At the r2SCAN shifted to the HSE06 gap level, SrIn2O4 (Fd-3m) shows an E_onset (direct absorption, α = 10/μm) of 4.53 eV, a linear absorption coefficient (direct transitions, 589 nm) of 0.00 per μm and an ideal solar conversion efficiency of a 0.5 micron thick PV cell without phonon-assisted absorption of 0.2 %.
At the r2SCAN shifted to the HSE06 gap level, Cs2KTmF6 (Fm-3m) shows an E_onset (direct absorption, α = 10/μm) of 9.81 eV, a linear absorption coefficient (direct transitions, 589 nm) of 0.00 per μm and an ideal solar conversion efficiency of a 0.5 micron thick PV cell without phonon-assisted absorption of 0.0 %.
According to r2SCAN shifted to the HSE06 gap, Rb2NaCrH6 (Fm-3m) has an E_onset (direct absorption, α = 10/μm) of 5.61 eV, a linear absorption coefficient (direct transitions, 589 nm) of 0.00 per μm and an ideal solar conversion efficiency of a 0.5 micron thick PV cell without phonon-assisted absorption of 0.0 %.
According to r2SCAN shifted to the HSE06 gap, Ca6PbO8 (Fm-3m) has an E_onset (direct absorption, α = 10/μm) of 4.56 eV, a linear absorption coefficient (direct transitions, 589 nm) of 0.00 per μm and an ideal solar conversion efficiency of a 0.5 micron thick PV cell without phonon-assisted absorption of 0.7 %.